cubic W7Mo in Im-3m
functional: r²SCAN
magnetic moment: 0.00 μ_B/atom

La12Ga20O47Te in P1
functional: HSE06
magnetic moment: 0.00 μ_B/atom

cubic Ti3TaN4 in Pm-3m
functional: r²SCAN
magnetic moment: 0.00 μ_B/atom

triclinic LuBi7Ti16O44 in P1
functional: r²SCANh
magnetic moment: 0.00 μ_B/atom

monoclinic Mn5Al in P2/m
functional: r²SCAN
magnetic moment: 0.00 μ_B/atom

Ca6ZrO8 in Fm-3m
functional: HSE06
magnetic moment: 0.00 μ_B/atom

monoclinic CoMn(PO4)2 in P2_1/m
functional: r²SCAN+U
magnetic moment: 0.00 μ_B/atom

triclinic Hg8Cd7NbTe8Se8 in P1
functional: r²SCAN+rVV10
remark: the magnetic order is undecided
magnetic moment: 0.07 μ_B/atom

trigonal Ba17Ca9SnO27 in P3m1
functional: PBE0
magnetic moment: 0.00 μ_B/atom

tetragonal Hf4TaOs5 in P4/mmm
functional: r²SCAN
magnetic moment: 0.00 μ_B/atom

SiSe in Cmc21
functional: r²SCAN
magnetic moment: 0.00 μ_B/atom

tetragonal AgCuAl2Te4 in I-4
functional: r²SCANh
magnetic moment: 0.00 μ_B/atom

orthorhombic PbIn2S4 in Pnma
functional: r²SCAN
magnetic moment: 0.00 μ_B/atom

Ti2Rh6B in Fm-3m
functional: r²SCAN
magnetic moment: 0.00 μ_B/atom

monoclinic Pr2Mo3O12 in C2/c
functional: r²SCAN
remark: 4f moments left out
magnetic moment: 0.00 μ_B/atom

monoclinic Ti5VC3 in C2/m
functional: r²SCAN
magnetic moment: 0.03 μ_B/atom

tetragonal Ca2PbN2 in P4_2/mbc
functional: r²SCAN
magnetic moment: 0.00 μ_B/atom

orthorhombic Pt5ZnAl2 in Pbam
functional: r²SCAN
magnetic moment: 0.00 μ_B/atom

AgIn in Pm-3m
functional: r²SCAN
magnetic moment: 0.00 μ_B/atom

monoclinic La16CuO16Se3S8 in Cm
functional: r²SCAN
remark: the magnetic order is undecided
magnetic moment: 0.02 μ_B/atom

tetragonal BaMg8Al4 in I4/mmm
functional: revTPSS
magnetic moment: 0.00 μ_B/atom

orthorhombic TlCuHf2Se5 in Cmcm
functional: r²SCAN+rVV10
magnetic moment: 0.00 μ_B/atom

rhombohedral Cd4TeS3 in R3m
functional: r²SCAN
magnetic moment: 0.00 μ_B/atom

monoclinic CdGa6Te10 in C2
functional: r²SCAN+rVV10
magnetic moment: 0.00 μ_B/atom